Simulation summary

β-N$_{4}$Si$_{3}$, $\mathrm{S_{i}}$ migration, path: the lowest for long-range travel along one line, charge -2
functional: PBEsol
remark: not checked against measurements
migration energy: 0.10 eV

Re [P63/mmc], Si migration by the vacancy mechanism, on Re's site, paired with a vacancy of Re
functional: RPBE on r2SCAN geometries
remark: not checked against measurements
3D migration barrier: 1.46 eV
highest saddle-point energy for solute jumps, relative to the most stable solute–vacancy pair: 0.88 eV
solute–vacancy binding enthalpy at 0 K (positive when the pair is bound): 0.30 eV